{"compound": "fluorinated rutile GeO2(110) surface (5.6 terminal and 5.6 bridging F per nm²) after adsorption of 1.9 HF per nm²", "system": "removal of one surface atom as GeF4(g), 1.07 nm² cell", "method": "rev-vdW-DF2//r²SCAN+rVV10", "remark": "not checked against measurements; an upper bound; sensitive to the slab's thickness", "removal energy (at the easiest site found, with any ligands taken from the surface) [eV]": 1.69}
{"compound": "initially unpassivated, dimerized silicon (100) in the buckled p(2×2) structure, after taking up 5.1 HCl per nm² by adsorption", "system": "removal of one surface atom as SiCl2(g), 1.18 nm² cell", "method": "RPBE//r²SCAN+rVV10", "remark": "not checked against measurements; a rebuilt layer, which a real surface needn't reach; an upper bound", "removal energy (at the easiest site found, with any ligands taken from the surface) [eV]": 1.20}
{"compound": "initially bare C-type (bixbyite) Y2O3(111) after HBr adsorption to a surface coverage of 4.6 per square nanometer", "system": "removal of one surface atom as H2O(g), 1.94 nm² cell", "method": "HSE06//r²SCAN+rVV10", "remark": "not checked against measurements; a rebuilt layer, which a real surface needn't reach; an upper bound", "removal energy (at the easiest site found, with any ligands taken from the surface) [eV]": 1.28}
{"compound": "initially bare RuAl(110), after adsorbing 12.0 Cl per nm²", "system": "removal of one surface atom as RuCl4(g), 1.00 nm² cell", "method": "rev-vdW-DF2//r²SCAN+rVV10", "remark": "not checked against measurements; a rebuilt layer, which a real surface needn't reach; an upper bound; r2SCAN+rVV10's magnetism here may be an artefact", "removal energy (at the easiest site found, with any ligands taken from the surface) [eV]": 7.12}
{"compound": "initially bare cubic TaN(100) after substitution of 5.2 N per nm², each by 3 F", "system": "removal of one surface atom as Ta(g), 0.77 nm² cell", "method": "rev-vdW-DF2//r²SCAN+rVV10", "remark": "not checked against measurements; a rebuilt layer, which a real surface needn't reach; an upper bound; r2SCAN+rVV10's magnetism here may be an artefact; the slab may be too thin; the starting surface has a lower form", "removal energy (at the easiest site found, with any ligands taken from the surface) [eV]": 8.92}
{"compound": "NH2-functionalized reconstructed α-cristobalite SiO2(101) after adsorbing 4.9 HF per square nanometre", "system": "removal of one surface atom as H2O(g), 1.63 nm² cell", "method": "rev-vdW-DF2//r²SCAN+rVV10", "remark": "not checked against measurements; an upper bound; the surface is metastable, as it has a lower form", "removal energy (at the easiest site found, with any ligands taken from the surface) [eV]": 3.91}
{"compound": "HCl-modified GaN(0001) (3.8 HCl adsorbed per nm², top Ga initially 75% NH2-capped and 25% NH3-capped)", "system": "removal of one surface atom as NH3(g), 1.05 nm² cell", "method": "r²SCAN+rVV10", "remark": "not checked against measurements; a rebuilt layer, which a real surface needn't reach; an upper bound; the polar slab has an unscreened field", "removal energy (at the easiest site found, with any ligands taken from the surface) [eV]": 0.66}
{"compound": "ZrN (100) surface, bare before adsorption, with 19.1 × 10¹⁴ H atoms/cm² adsorbed", "system": "removal of one surface atom as ZrH(g), 0.84 nm² cell", "method": "RPBE//r²SCAN+rVV10", "remark": "not checked against measurements; a rebuilt layer, which a real surface needn't reach; an upper bound", "removal energy (at the easiest site found, with any ligands taken from the surface) [eV]": 7.72}
{"compound": "TiO2-terminated (001) surface of tetragonal SrTiO3, bare before adsorbing 5.0 HCl per nm²", "system": "removal of one surface atom as TiCl4(g), 1.21 nm² cell", "method": "rev-vdW-DF2//r²SCAN+rVV10", "remark": "not checked against measurements; a rebuilt layer, which a real surface needn't reach; an upper bound", "removal energy (at the easiest site found, with any ligands taken from the surface) [eV]": 4.98}
{"compound": "4.9 Cl atoms nm⁻² on initially bare Si0.5Ge0.5(100) with p(2×2) buckled dimers", "system": "removal of one surface atom as GeCl(g), 1.23 nm² cell", "method": "r²SCAN+rVV10", "remark": "not checked against measurements; an upper bound; one random arrangement of the alloy", "removal energy (at the easiest site found, with any ligands taken from the surface) [eV]": 4.94}
{"compound": "initially bare Ir(100), after adsorbing 13.6 Cl per nm²", "system": "removal of one surface atom as IrCl3(g), 1.18 nm² cell", "method": "rev-vdW-DF2//r²SCAN+rVV10", "remark": "not checked against measurements; a rebuilt layer, which a real surface needn't reach; an upper bound", "removal energy (at the easiest site found, with any ligands taken from the surface) [eV]": 4.13}
{"compound": "O/Pd(111) with 1.3 O atoms nm⁻² adsorbed on the originally clean surface", "system": "removal of one surface atom as Pd(g), 0.79 nm² cell", "method": "r²SCAN+rVV10", "remark": "not checked against measurements; an upper bound; its electronic state is in doubt; r2SCAN+rVV10's magnetism here may be an artefact", "removal energy (at the easiest site found, with any ligands taken from the surface) [eV]": 5.73}
{"compound": "(010)-oriented α-MoO3 with 5.4 HBr/nm² adsorbed on a previously adsorbate-free surface", "system": "removal of one surface atom as H2O(g), 1.29 nm² cell", "method": "RPBE//r²SCAN+rVV10", "remark": "not checked against measurements; a rebuilt layer, which a real surface needn't reach; an upper bound; the slab may be too thin", "removal energy (at the easiest site found, with any ligands taken from the surface) [eV]": 1.31}
{"compound": "F/Rh(100) with 7.0 F atoms nm⁻² adsorbed on the originally clean surface", "system": "removal of one surface atom as Rh(g), 1.15 nm² cell", "method": "r²SCAN+rVV10", "remark": "not checked against measurements; an upper bound", "removal energy (at the easiest site found, with any ligands taken from the surface) [eV]": 6.55}
{"compound": "O/Au(111) with 1.1 O atoms nm⁻² adsorbed on the originally clean surface", "system": "removal of one surface atom as Au(g), 0.87 nm² cell", "method": "rev-vdW-DF2//r²SCAN+rVV10", "remark": "not checked against measurements; an upper bound", "removal energy (at the easiest site found, with any ligands taken from the surface) [eV]": 4.21}
{"compound": "rearranged form of amorphous Si3N4 with F and NH, after adsorbing 3.4 HF per nm²", "system": "removal of one surface atom as SiF4(g), 1.16 nm² cell", "method": "rev-vdW-DF2//r²SCAN+rVV10", "remark": "not checked against measurements; a rebuilt layer, which a real surface needn't reach; an upper bound; one patch of a glass that a learned potential made", "removal energy (at the easiest site found, with any ligands taken from the surface) [eV]": 3.43}
{"compound": "reconstructed clean β-Ga2O3(010) surface after adsorption of 10.2 HCl molecules per nm²", "system": "removal of one surface atom as H2O(g), 1.37 nm² cell", "method": "rev-vdW-DF2//r²SCAN+rVV10", "remark": "not checked against measurements; a rebuilt layer, which a real surface needn't reach; an upper bound", "removal energy (at the easiest site found, with any ligands taken from the surface) [eV]": 1.34}
{"compound": "hexagonal La2O3(0001), clean at the outset, after O→F exchange of 1.7 O per nm² with 2 F per O removed", "system": "removal of one surface atom as LaF3(g), 1.20 nm² cell", "method": "HSE06//r²SCAN+rVV10", "remark": "not checked against measurements; an upper bound", "removal energy (at the easiest site found, with any ligands taken from the surface) [eV]": 5.34}
{"compound": "F/Ru(10-10) with 13.1 F atoms nm⁻² adsorbed on the originally clean surface", "system": "removal of one surface atom as Ru(g), 0.92 nm² cell", "method": "RPBE//r²SCAN+rVV10", "remark": "not checked against measurements; an upper bound; r2SCAN+rVV10's magnetism here may be an artefact", "removal energy (at the easiest site found, with any ligands taken from the surface) [eV]": 5.34}
{"compound": "initially bare α-Al2O3(1-102) with 6.6 × 10¹⁴ O atoms/cm² each replaced by 2 Br", "system": "removal of one surface atom as AlBr3(g), 1.22 nm² cell", "method": "RPBE//r²SCAN+rVV10", "remark": "not checked against measurements; a rebuilt layer, which a real surface needn't reach; an upper bound", "removal energy (at the easiest site found, with any ligands taken from the surface) [eV]": -0.13}
{"compound": "H-terminated Ge(110) (one H per top Ge atom) with 0.7 HCl per nm² adsorbed", "system": "removal of one surface atom as GeCl(g), 1.36 nm² cell", "method": "r²SCAN+rVV10", "remark": "not checked against measurements; a rebuilt layer, which a real surface needn't reach; an upper bound", "removal energy (at the easiest site found, with any ligands taken from the surface) [eV]": 4.68}
{"compound": "initially bare rutile SnO2(110), after adsorbing 3.1 HBr per nm²", "system": "removal of one surface atom as H2O(g), 1.29 nm² cell", "method": "r²SCAN+rVV10", "remark": "not checked against measurements; an upper bound; sensitive to the slab's thickness", "removal energy (at the easiest site found, with any ligands taken from the surface) [eV]": 2.39}
{"compound": "initially clean m-WO3(001) after O → 2 Cl exchange at 1.8 O sites per nm²", "system": "removal of one surface atom as WO2Cl2(g), 1.08 nm² cell", "method": "r²SCAN+rVV10", "remark": "not checked against measurements; an upper bound", "removal energy (at the easiest site found, with any ligands taken from the surface) [eV]": 3.62}
{"compound": "GaAs (110) surface, bare before adsorption, with 8.9 × 10¹⁴ O atoms/cm² adsorbed", "system": "removal of one surface atom as Ga(g), 1.35 nm² cell", "method": "RPBE//r²SCAN+rVV10", "remark": "not checked against measurements; a rebuilt layer, which a real surface needn't reach; an upper bound", "removal energy (at the easiest site found, with any ligands taken from the surface) [eV]": 4.20}